Computed values

monoclinic calcium niobium oxide Ca₅NbO₆ (space group #12) (ε_[100] = +2.4%, uniaxial) was studied in WC, where its electronic density of states near the Fermi level (within about 0.4 eV) equals 0.479 states/eV per atom.
tetragonal Ti-Nb-V-Co compound Ti₈NbVCo₂ (space group #139) was studied in HSEsol+SOC (remark: doubtful: the cells may be in different spin or electronic states, so their differences needn't come from the stated change), where its electronic density of states near the Fermi level (within about 0.4 eV) equals 1.063 states/eV per atom.